W$_{3}$B$_{2}$ (space group P4/mbm, tetragonal), neutral tungsten vacancy defect (6-fold site), tungsten-rich, 30 atoms/cell by PET-OMAD-S (machine-learned potential) => energy of formation 2.0 eV
YScCTe (space group P6$_{3}$mc, hexagonal), neutral tellurium vacancy defect, pure-element reservoirs, 32-atom supercell by DFT (PBEsol) => energy of formation 2.7 eV
Pb4S2SeTe (space group P-1), neutral Se vacancy, 32-atom cell, from the pure elements by r2SCAN-L (remark: doubtful: it includes the strain energy of another functional's geometry) => energy of formation 2.5 eV
SnSi$_{6}$ (space group C2/m, monoclinic), neutral silicon vacancy defect (site 3 of 6), tin-rich, 42 atoms/cell by BEEF-vdW (remark: doubtful: it includes the strain energy of another functional's geometry) => energy of formation 1.8 eV
Cd2ZnTe3 (space group Pm), neutral Zn vacancy (site 1 of 2), 24-atom cell, from the pure elements by TM (remark: doubtful: it includes the strain energy of another functional's geometry) => energy of formation 2.2 eV
Ti$_{8}$C$_{3}$N$_{4}$ (space group C2/m, monoclinic), neutral nitrogen vacancy defect (site 2 of 3), pure-element reservoirs, 30-atom supercell by r2SCAN+D3(BJ)-ATM => energy of formation 5.3 eV
V$_{5}$W$_{11}$ (space group P4/mmm, tetragonal), neutral tungsten antisite on the vanadium site (site 2 of 3), tungsten-rich, 32 atoms/cell by PET-MAD-S 1.6 (machine-learned potential) => energy of formation -0.1 eV
Sc$_{6}$GeAs$_{2}$Te$_{3}$ (space group P$\bar{1}$, triclinic), neutral tellurium antisite on the scandium site (next to 1 As, 2 Ge and 3 Te), pure-element reservoirs, 36-atom supercell by DFT-LDA (remark: doubtful: it includes the strain energy of another functional's geometry) => energy of formation 3.1 eV